[harmonic transition-state theory on optB88-vdW//rev-vdW-DF2] reaction Ti(CH3CH(CH3)OH)(CH3CH(CH3)O)3(NH2)* → Ti(CH3CH(CH3)O)3(NH2)* + CH3CH(CH3)OH* on N/Ti-terminated TiN(100) (remark: the same calculation in rev-vdW-DF2 missed its lab check on barriers): log10 k_fwd (s⁻¹) at 200 °C = 6.9, log10 k_fwd (s⁻¹) at 300 °C = 8.1, log10 k_fwd (s⁻¹) at 400 °C = 9.0, log10 of the reverse rate constant in s⁻¹ at 300 °C, per site at unit coverages = 4.8
[r²SCAN] InGaZnO4 (amorphous, quench rate = 3 K/ps), Ga atom (bonded to 5 O and 1 H; to 4 O without the defect; 2.14 Å from the defect) at interstitial H (charge -1; as H on metal; nearest metals In at 1.8 Å, Ga at 2.1 Å, Ga at 2.6 Å, Ga at 2.8 Å and Ga at 2.8 Å) (remark: not checked against measurements; a learned potential made the glass; usually not the lowest form at this charge; includes a lasting rearrangement of the glass; without the cell's charged background, about 0.2 eV higher per unit of positive charge; with the core hole its sign may differ): Ga 1s XPS binding energy shift (initial-state approximation) referenced to the mean of all Ga sites in the defect-free film = -0.25 eV, Ga 1s binding energy shift without final-state effects, relative to the same atom in the absence of the defect = -0.13 eV
[r²SCAN+rVV10] wurtzite GaN with Zn on 18.8% of the cation sites and compensating vacancies on 6.25% of the N sites, stress-free, one quasi-random Ga39Zn9N45 cell (remark: not checked against measurements): static relative permittivity ε_r normal to c at constant strain = 9.75, static dielectric constant parallel to c at constant strain, ε_∥^S = 10.95
[r²SCAN+rVV10] single Pd atom on free-standing graphene with a C monovacancy, as adsorbed: net atomic charge of Pd from Bader analysis = 0.40 e, local magnetic moment on the Pd atom from Hirshfeld partitioning = 0.00 μB, total magnetic moment = 0 μB, shortest Pd–C distance d_min = 1.93 Å